Calculated properties

reaction Ir(C2H4)2(acac)* → Ir(C2H4)(acac)* + C2H4* on Ir(211) precovered with 2.2 B per nm², 1.82 nm² cell, acac: acetylacetonate | harmonic transition-state theory on rev-vdW-DF2 (remark: this method missed its lab check on clean surfaces' barriers; it may split as it lands; DFT didn't follow the whole path; may be too fast, as any rise to the separated fragments isn't counted) | decadic logarithm of the forward rate coefficient in s⁻¹ at 200 °C: 10.8 | decadic logarithm of the forward rate coefficient in s⁻¹ at 300 °C: 11.3 | decadic logarithm of the forward rate coefficient in s⁻¹ at 400 °C: 11.6